Simulation summary

Ca4Ni2RhC5 [C2/m] was studied in DFT-r2SCAN, where its density of states at the Fermi level equals 0.21 per eV per atom.
Within DFT-r2SCAN, Pd2AuGe4 [R-3m] is found to have a density of states at the Fermi level of 0.34 per eV per atom.
Within DFT-r2SCAN, Ta3NbSn [#15] is found to have a density of states at the Fermi level of 0.76 per eV per atom.
Within DFT-r2SCAN, Ba3Rh2 [R-3] is found to have a density of states at the Fermi level of 0.47 per eV per atom.